{"compound": "SnGe2Si5", "space_group": "Pmm2", "method": "HSE06 hybrid DFT", "volume [Å³ per atom]": 22.4}
{"compound": "Cu₃HfS₄", "space_group": "P4̄3m, no. 215", "method": "mBEEF", "energy of formation [eV per atom]": -0.69}
{"compound": "HgZn₂Ge₃As₆", "space_group": "C2, no. 5", "method": "WC", "volume [Å³ per atom]": 24.0}
{"compound": "Rh₅Mo₃", "space_group": "Amm2, no. 38", "method": "DFT (PBEsol)", "energy of formation [eV per atom]": -0.24}